Task: estimate the r2SCAN on HSE06 geometries result for Cd on Si's site in diamond cubic Si in Fd-3m (charge -1, spin 1/2, about Cs symmetry, nucleus: Si with 4 Si at 2.34 to 2.36 Å, 6.12 Å from the atom with the most spin) (remark: sensitive to the k-mesh; the isotropic part lacks core polarization).
Answer: isotropic ²⁹Si hyperfine coupling a -10.0 MHz and axial ²⁹Si hyperfine coupling b (A∥ = a + 2b) -2.96 MHz

Q: What does DD-PBE0 on HSE06 geometries give for the V_Si–As_Si pair in 4H-SiC in P63mc (4H polytype, charge -2, spin 1/2, on the quasi-cubic site of Si and the quasi-cubic site of Si, about C1 symmetry, nucleus: Si with 4 C at 1.84 to 1.90 Å, 1.84 Å from the atom with the most spin) (remark: the isotropic part lacks core polarization)?
A: The isotropic ²⁹Si hyperfine coupling a is 27.6 MHz and the axial ²⁹Si hyperfine coupling b (A∥ = a + 2b) is 0.92 MHz.